formula, space group, functional, energy of formation [eV/atom]
tetragonal La2MgNi3Ga4, #115, r2SCAN meta-GGA, -0.51
TmZnAl, P63/mmc, r2SCAN meta-GGA, -0.50
monoclinic Ni3Rh2Te8, #12, r2SCAN meta-GGA, -0.26
tetragonal LaRuZnGa2, #123, r2SCAN meta-GGA, -0.47